DFT results

bare C54-TiSi2(001), reaction SiMe3(NMe2) → SiMe3* + NMe2* (with further changes of bonds; SiMe3(NMe2) = (dimethylamino)trimethylsilane), 1.57 nm² cell / r²SCAN+rVV10 (remark: this method missed its lab check on barriers; includes a rearrangement of the surface; the slab has a lower form) / activation barrier (from the adsorbed state): 1.10 eV
OH-terminated a-MoO3 (4.1 OH/nm²) as a model for molybdenum native oxide, reaction O-H* + Ru(tmm)(CO)3 → O-Ru(CO)3(tmm·H)* (Ru(tmm)(CO)3 = tricarbonyl(trimethylenemethane)ruthenium), in-plane cell area 1.46 nm² / HSE06-D3(BJ)//r²SCAN+rVV10 (remark: r2SCAN+rVV10 missed its lab check on barriers; one patch of a glass that a learned potential made) / activation barrier (from the adsorbed state): 0.70 eV / transition-state energy (relative to the separated reactants): -0.02 eV